Computed values

Task: estimate the r²SCAN+rVV10 result for the band of the O-H stretch of weakly hydrogen-bonded OH bonded to Al (4 modes per cell) at the reacting site before the step O-H* + MoO2Cl2 → O-MoO2Cl* + HCl on AlN(10-10) slab with a single H adsorbed on every top-layer N and a single OH on every top-layer Al (cell area 0.9 nm²).
Answer: mean length of the bonds involved in the stretch 0.965 Å, Cartesian interatomic force constant along the bond 48.5 eV/Å² and hydrogen-bonding distance r(H···O) 2.35 Å

Q: What does GGA-PBEsol give for the band of the C-C stretch of CH3 bonded to C (mixed with the N-C stretch of CH3 bonded to N; the higher in wavenumber of 2 such; one mode per cell) at the reacting site before the step O-H* + O-Hf(NEtMe)3* → (O)2Hf(NEtMe)2* + HNEtMe (earlier: Hf(NEtMe)4 binds at O-H and loses NEtMe as HNEtMe) on amorphous SiO2 with a surface OH density of 4.1 nm⁻² (cell area 1.5 nm²) (remark: one small patch, and a learned potential made the glass)?
A: The mean length of the bonds involved in the stretch is 1.515 Å.

Task: estimate the rev-vdW-DF2 result for the band of the symmetric Al-O stretch of OH bonded to two Al (one mode per cell) on amorphous Al2O3 with 7.2 OH per nm² (1.1 nm² cell) (remark: one small patch, and a learned potential made the glass).
Answer: mean length of the bonds involved in the stretch 1.852 Å

Q: What does r²SCAN+rVV10 give for the band of the symmetric N-H stretch of weakly hydrogen-bonded NH2 bonded to Si (3 modes per cell) at the reacting site before the step N-H* + Ru(EtCp)(dmpd) → N-Ru(EtCp)* + Hdmpd (dmpd = 2,4-dimethylpentadienyl) on β-Si3N4(0001) with 6.0 NH2/nm² and 6.0 NH/nm² (cell area 1.5 nm²)?
A: The mean length of the bonds involved in the stretch is 1.011 Å, the Cartesian interatomic force constant along the bond is 41.8 eV/Å² and the hydrogen-bonding distance r(H···N) is 2.24 Å.

Q: What does GGA-PBEsol give for the band of the symmetric Hf-Cl stretch of Cl bonded to Hf and Rh (one mode per cell) at the reacting site after the step HfCl4 → HfCl3* + Cl* on clean Rh(111) surface (cell area 1.0 nm²) (remark: the product may have lower forms)?
A: The mean length of the bonds involved in the stretch is 2.400 Å.

Q: What does r²SCAN+rVV10 give for the band of the W-C stretch of C bonded to O, Ru and W (mixed with the skeletal bend at C bonded to O and W; skeletal bend at W bonded to four C and four Ru; 2 modes per cell) at the reacting site after the step W(CO)5* → W(CO)4* + CO* (earlier: W(CO)6 dissociates at its bond to CO) on clean Ru(0001) surface (cell area 1.0 nm²) (remark: the product may have lower forms)?
A: The mean length of the bonds involved in the stretch is 2.005 Å, the Cartesian interatomic force constant along the bond is 12.3 eV/Å² and the proportion of the band due to the named motion is 23 %.

Task: estimate the GGA-PBEsol result for the band of the O-H stretch of hydrogen-bonded OH bonded to Ga and In (one mode per cell) at the reacting site before the step O-SiH2(NHtBu)* + H2O → O-SiH2(OH)* + tBuNH2 (earlier: SiH2(NHtBu)2 binds at O-H and loses NHtBu as tBuNH2) on amorphous InGaZnO4 with a surface OH density of 6.9 nm⁻² (cell area 1.2 nm²) (remark: one small patch, and a learned potential made the glass).
Answer: mean length of the bonds involved in the stretch 1.025 Å

Task: estimate the rev-vdW-DF2 result for the band of the Si-H stretch of SiH bonded to B, C and two Si (one mode per cell) at the reacting site after the step BH3(g) → BH2* + H* (at the two atoms of one dimer (bare Si and bare C)) on clean Si(001)-2×1 (2.4 nm² cell) (remark: the product may have lower forms).
Answer: mean length of the bonds involved in the stretch 1.518 Å

Task: estimate the GGA-PBEsol result for the band of the symmetric Hf-O stretch of OH bonded to two Hf (mixed with the antisymmetric Hf-O stretch of O bonded to four Hf; one mode per cell) at the reacting site after the step O-HfCl3* + H2O → O-HfCl2(OH)* + HCl (earlier: HfCl4 binds at O-H and loses Cl as HCl) on hydroxylated m-HfO2(-111) with 2.3 terminal and 2.3 bridging OH groups per nm² (cell area 1.3 nm²) (remark: the product may have lower forms).
Answer: mean length of the bonds involved in the stretch 2.094 Å

Task: estimate the rev-vdW-DF2 result for the band of the C-H stretch of CH3 bonded to three Mo (one mode per cell) at the reacting site after the step GaMe3 → GaMe2* + Me* on clean Mo(110) surface (cell area 1.1 nm²) (remark: the product may have lower forms).
Answer: mean length of the bonds involved in the stretch 1.117 Å

Q: What does rev-vdW-DF2 give for the band of the O-H stretch of hydrogen-bonded OH bonded to two Zr (the higher in wavenumber of 2 such; 2 modes per cell) at the reacting site after the step O-H* + SiMe3(NMe2) → O-SiMe3* + HNMe2 on (001) facet of monoclinic ZrO2 hydroxylated to 7.5 bridging OH sites per nm² (cell area 1.1 nm²) (remark: the product may have lower forms)?
A: The mean length of the bonds involved in the stretch is 0.994 Å.